DFT results

[LDA] Sc₂YInO₆ (space group R3) (remark: doubtful): hole mass (harmonic mean over directions) = 2.616 m_e
[optB88-vdW] Zn₅S₄Se (space group I4̄m2): hole mass (harmonic mean over directions) = 0.372 m_e
[r²SCAN] Ca2BiNbO6 (space group Amm2) (remark: doubtful): hole mass (harmonic mean over directions) = 1.666 m_e
[r2SCAN+rVV10] KLaTi₂O₆ (space group Amm2) (remark: doubtful): hole mass (harmonic mean over directions) = 1.253 m_e
[revTPSS] WMoO₆, nanosheet, uniaxially strained by +0.5% along a shortest lattice vector: hole mass (harmonic mean over directions) = 1.185 m_e
[PBEsol] PbCdSSe (space group R3m): hole mass (harmonic mean over directions) = 0.535 m_e
[PBE+rVV10L] YScInN₃ (space group P3m1) (remark: doubtful): hole mass (harmonic mean over directions) = 0.426 m_e
[PBE] matlockite-type BaFCl, +1% [110] uniaxial strain, lateral dimensions fixed: hole mass (harmonic mean over directions) = 1.733 m_e, energy relative to the unstrained cell = 0.437 meV/atom, uniaxial stress, positive in tension = 0.628 GPa
[r2SCAN+D4] cesium calcium hydride (CsCaH₃) (space group Pm3̄m), biaxially strained by +2% in the (111) plane: hole mass (harmonic mean over directions) = 0.965 m_e, energy relative to the unstrained cell = 2.807 meV/atom, mean in-plane stress, positive in tension = 1.133 GPa
[PBE] MgCd₂ZnO₄ (space group P3m1), biaxially strained by -1% in the (112̄0) plane: hole mass (harmonic mean over directions) = 0.329 m_e, energy relative to the unstrained cell = 1.370 meV/atom, mean in-plane stress, positive in tension = -1.376 GPa
[PBEsol] HfGeSi4N8 (space group Pm): hole mass (harmonic mean over directions) = 1.246 m_e
[r2SCAN+D3(BJ)] In₄Se₃S (space group P3m1): hole mass (harmonic mean over directions) = 0.260 m_e
[r²SCAN] cubic rubidium lead iodide: hole mass (harmonic mean over directions) = 0.153 m_e, shear modulus (Hill average) = 7.30 GPa, Young's modulus (Hill average) = 19.09 GPa, elastic constant C11 = 40.51 GPa, elastic constant C12 = 4.61 GPa
[PBEsol] ZrSiC₂ (space group P3m1): hole mass (harmonic mean over directions) = 0.942 m_e
[PBEsol] magnesium oxide (MgO) (space group R3̄m), biaxially strained by +1% in the (0001) plane (remark: doubtful): hole mass (harmonic mean over directions) = 1.296 m_e
[PBEsol] Cs₃YBr₆ (space group Fm3̄m), 6 GPa (remark: doubtful): hole mass (harmonic mean over directions) = 0.740 m_e